DFT results

Compound  Symmetry  System  Functional  Remark  Magnetic moment [μ_B/atom]
VCrBr$_{3}$Cl$_{3}$  -  sheet  DFT (PBEsol)  -  0.6
FeB-type MnB(001) surface  Pnma  4.1 Å thick layer  rev-vdW-DF2  doubtful  0.5
CuO  -  (101) film, around 8 angstroms thick, outermost oxygen swapped out for selenium  AM05  -  0.0
Co3NiGe2  Pm  -  SCAN  -  0.4
orthorhombic CrB(001) surface  -  8.7 Å thick layer  WC  -  0.2
Co  Fm-3m  (001) surface, 3.5 Å film  revPBE  -  1.8
CoCu$_{3}$  P4/mmm  -  RPBE  -  0.4
PtAl  -  (110) film, around 13 angstroms thick, outermost aluminum swapped out for manganese  DFT (PBEsol)  -  0.7
LiAgReI6  R3  sheet, 1 layer  rev-vdW-DF2  -  0.3
Fe$_{3}$Co$_{4}$In  Pmmm  -  DFT (PBEsol)  -  1.8
CoCO3  R-3c  -  DFT (r2SCAN)  not the ground state  0.6
Hf3CrN4  P4/mmm  -  vdW-DF2  -  0.3